Compound & Case & Functional & Remark & Result \\
\hline
amorphous Ga-Zn oxide (Ga:Zn = 1:1) & O atom (bonded to 1 Ga and 2 Zn; to 2 Ga and 1 Zn without the defect; 3.01 Å from the defect) at interstitial H (charge -1; as a hydroxyl; nearest metals Zn at 2.4 Å, Zn at 2.4 Å, Zn at 2.5 Å, Zn at 2.6 Å and Ga at 2.7 Å) & HSE06 on r2SCAN geometries & such values missed their lab check; a learned potential made the glass; metals trap two of the electrons; includes a lasting rearrangement of the glass & NQCC C_Q for ¹⁷O -3.19 MHz \\
one adsorbed titanium atom at a step with a triangular microfacet (B type) on the (111) surface of copper & - & transition-state theory on PBEsol with r2SCAN+rVV10's prefactor & the same calculation in r2SCAN+rVV10 missed its lab check on barriers; the prefactor is assumed, and may be tenfold off; only a scale, as the barrier is under 3 kT & step-edge exchange rate per path for adatom descent at 100 °C 1.5e+11 s⁻¹; step-edge exchange rate per path for adatom descent at 250 °C 3e+11 s⁻¹; step-edge exchange rate per path for adatom descent at 400 °C 4.5e+11 s⁻¹ \\
a 6-atom Rh cluster on hydroxylated monoclinic HfO2(-111), with 2.3 terminal OH and 2.3 bridging OH per nm² & lowest form found, unreacted with the surface & r2SCAN+rVV10 & this method missed its lab check & energy per atom above the bulk-metal reference 2.06 eV; E$_{bind}$ per atom, free-atom reference (positive = stable) 3.73 eV \\
bare Ir(111) & Ru atom (in O3Ru; bonded to 3 O, and to Ir of the surface) of the adsorbed product of the step RuO4 → RuO3* + O*, coverage 0.98 per nm² & PBEsol ΔSCF on r2SCAN+rVV10 geometries & its lab check passed, but had no case like this; its calibration, in a metal, may not carry over; the product may have lower forms; less sure for a transition metal in a compound & BE(Ru 3d5/2) relative to the Fermi edge with single-line experimental calibration 281.73 eV \\